First-principles data

ZrRuCoMg (space group F-43m) | DFT (PBEsol) | atomic volume 15 Å3/atom
PdSBr (space group C2/m, monoclinic) | r²SCAN+rVV10 | atomic volume 23 Å3/atom
KCdCrBr6 (space group P312, trigonal), +1% (0001) biaxial strain | HSE06 hybrid DFT | atomic volume 34 Å3/atom
Ga3BN3P (space group Cm) | PET-OMat-S (machine-learned potential) | atomic volume 12 Å3/atom
C6N4 (space group Pm-3m, cubic) | rev-vdW-DF2 | atomic volume 7 Å3/atom
Zr10Cu4InGa (space group Cmmm), at 5 GPa | r2SCAN meta-GGA | atomic volume 18 Å3/atom
Pb3CdSeTe3 (space group Cm, monoclinic) | GFN1-xTB (tight binding) | atomic volume 29 Å3/atom
Y3Pt2Au3 (space group P-62m) | BEEF-vdW | atomic volume 22 Å3/atom
SnZrS2Se2 (space group C2/m, monoclinic) | r²SCAN+D3(BJ) | atomic volume 25 Å3/atom
HfAgF6 (space group I4/mmm, tetragonal) | PET-OMAD-S (machine-learned potential) | atomic volume 18 Å3/atom
ordered Sn3Te0.5Se0.5 (space group Pmm2, orthorhombic) | DFT-LDA | atomic volume 27 Å3/atom
Sn3Ge2SiN8 (space group R3m), +1% uniaxial strain along [1-100] | DFT (PBEsol) | atomic volume 11 Å3/atom
C11b Cr2Al (space group I4/mmm), +1% uniaxial strain along [001] | r²SCAN+rVV10 | atomic volume 12 Å3/atom
V6TeSe (space group P-3) | MACE-MPA-0 (machine-learned potential) | atomic volume 14 Å3/atom
ZrTeSe4 (space group C2/m), +1.5% biaxial strain in the (100) plane | HSE06+D3 | atomic volume 28 Å3/atom
HgGe2SnSe4 (space group Cmmm, orthorhombic) | DFT (PBEsol) | atomic volume 23 Å3/atom
Mn3Zn11 (space group Immm, orthorhombic) | MACE-MPA-0 (machine-learned potential) | atomic volume 15 Å3/atom
Ni5Cu3 (space group Cmmm) | DFT (PBEsol) | atomic volume 11 Å3/atom
Fr3HBr2 (space group P-3m1, trigonal) | r²SCAN+SOC | atomic volume 46 Å3/atom
HfZrCuAgSn4 (space group Pmm2, orthorhombic) | r2SCAN meta-GGA | atomic volume 21 Å3/atom
Ag8CuBi3 (space group P3m1, trigonal) | r²SCAN+SOC | atomic volume 21 Å3/atom
SrCa4MgSe6 (space group C2/m) | HSE06 hybrid DFT | atomic volume 26 Å3/atom
Ca2GeP2 (space group Cmc2_1, orthorhombic) | r2SCAN meta-GGA | atomic volume 23 Å3/atom
Ca4MgTe5 (space group R-3m, rhombohedral), at a pressure of 6 GPa | DFT (PBEsol) | atomic volume 27 Å3/atom